DFT results

InAs1−xSbx (x = 0.1875)/InAs, (001) orientation, at the in-plane lattice constant of InAs
functional: HSE06 + SOC
CBO (InAs relative to InAs0.8125Sb0.1875): -0.053 eV
VBO (InAs0.8125Sb0.1875 relative to InAs): 0.241 eV
calculated energy gap of InAs0.8125Sb0.1875: 0.112 eV
calculated energy gap of InAs: 0.300 eV

monolayer MoSe2/Au(111)
functional: r2SCAN+rVV10
work per unit area to rigidly separate the interface: 0.672 J m⁻²
interlayer spacing at the contact: 2.855 Å
work function Φ of the contact: 5.236 eV
shift of the vacuum level caused by the 2D overlayer: -0.685 eV